DFT-PBEsol gives MgPb3Se2Te2 (Cmm2) a median ħω of optical transitions of 2.449 eV.
BEEF-vdW gives Ta2O5 (Pnma) a median ħω of optical transitions of 7.105 eV.
mBEEF predicts that NaGaTe2 (P-4m2) (on the lattice of AgGaTe2) has a median ħω of optical transitions of 4.875 eV.
DFT (r2SCAN) gives Ba2Sr4TiO8 (I4/mmm) a median ħω of optical transitions of 8.689 eV.
evGW0@r2SCAN gives SrAg2SnS3Se (P2) a median ħω of optical transitions of 6.040 eV.
rev-vdW-DF2 predicts that SbSBr (P3m1) has a median ħω of optical transitions of 3.616 eV.
r2SCAN+rVV10 gives PtS2O8 (C2/m) a median ħω of optical transitions of 6.783 eV.
BEEF-vdW predicts that CaSn2S3 (P-3m1) (at 4.5 GPa) has a median ħω of optical transitions of 3.454 eV.